First-principles data

Zn2SnO4 (space group P4122), Re on Sn's site
functional: r2SCAN meta-GGA
shortest Re–O bond length, q = +3: 1.82 Å
off-centre displacement of the Re atom at charge +3: 0.06 Å
shortest Re–O bond length, q = +2: 1.83 Å
off-centre displacement of the Re atom at charge +2: 0.05 Å
shortest Re–O bond length, q = +1: 1.92 Å
off-centre displacement of the Re atom at charge +1: 0.00 Å